[SCAN] hafnium tungsten silicide HfWSi4 (Amm2, #38): volume = 15 Å3/atom
[PBEsol] niobium molybdenum nitride Nb3MoN4 (Pmm2, #25), ε_[010] = +3%, uniaxial: volume = 11 Å3/atom
[PBE] TiWSi4 (Cmmm) (remark: doubtful: it includes the strain energy of another functional's geometry): E_form = -0.4 eV/atom
[LAK] barium aluminum tantalum oxide Ba2AlTaO6 (P4/mmm, #123), biaxially strained by +2% in the (100) plane (remark: doubtful): electron effective mass = 0.48 m₀
[r2SCAN] rubidium magnesium iron fluoride Rb4MgFe3F12 (C222, #21): largest on-site spin moment = 3.730 Bohr magnetons
[PBE] zirconium vanadium ruthenium boride ZrV3Ru2B (Fd-3m, #227): magnetic moment = 0.0 μB/atom
[PET-OMat-S (machine-learned potential)] Na4H3F (Pm-3m): volume = 14 Å3/atom
[PBEsol0] ordered Ga0.5Al0.5Sb (P-4m2, #115): theoretical E_gap = 1.5 eV